Computed values

With harmonic transition-state theory on r2SCAN+rVV10//rev-vdW-DF2, we obtain for the reaction Al(CH3CH(CH2)CH3)3F* + TiF3* → Al(CH3CH(CH2)CH3)2F* + Ti(CH3CH(CH2)CH3)F3* on Al-terminated Al3Ti(110) (remark: the same calculation in rev-vdW-DF2 missed its lab check on barriers; may include the slab's own magnetism; the barrier may be too low, as DFT didn't follow the whole path) a log10 k_fwd (s⁻¹ per site, unit coverages) at 200 °C of 7.7, a log10 k_fwd (s⁻¹ per site, unit coverages) at 300 °C of 8.5 and a log10 k_fwd (s⁻¹ per site, unit coverages) at 400 °C of 9.1. Calculations on CH3CO* + O* -> CH2CO* + OH* on Ru (0001) with harmonic transition-state theory on r2SCAN+rVV10//rev-vdW-DF2 (remark: the same calculation in rev-vdW-DF2 missed its lab check on barriers; the barrier may be too low, as DFT didn't follow the whole path) yield a log10 k_fwd (s⁻¹ per site, unit coverages) at 200 °C of -3.2, a log10 k_fwd (s⁻¹ per site, unit coverages) at 300 °C of -0.6, a log10 k_fwd (s⁻¹ per site, unit coverages) at 400 °C of 1.3 and a log10 of the reverse rate constant in s⁻¹ at 300 °C, per site at unit coverages of 4.1. Calculations on SiF4_ad → SiF3_ad + F_ad on TiSi2(021) (C49 phase, Si termination, axes b > c > a) with harmonic transition-state theory on rev-vdW-DF2 (remark: this method missed its lab check on barriers; DFT didn't follow the whole path) yield a log10 of the forward rate constant in s⁻¹ at 200 °C of 7.0, a log10 of the forward rate constant in s⁻¹ at 300 °C of 7.7, a log10 of the forward rate constant in s⁻¹ at 400 °C of 8.3, a log10 of the reverse rate constant in s⁻¹ at 300 °C, per site at unit coverages of 4.3 and a log10 of the reactive sticking coefficient at 300 °C of -5.7. Calculations on the reaction Mo(N(CH3)2)2* → Mo(CH3NCH2)(N(CH3)2)* + H* on Mo(110) with harmonic transition-state theory on rev-vdW-DF2 (remark: this method missed its lab check on barriers) yield a log10 of the forward rate constant in s⁻¹ at 200 °C of 5.5, a log10 of the forward rate constant in s⁻¹ at 300 °C of 6.7, a log10 of the forward rate constant in s⁻¹ at 400 °C of 7.5 and a log10 of the reverse rate constant in s⁻¹ at 300 °C, per site at unit coverages of -0.9.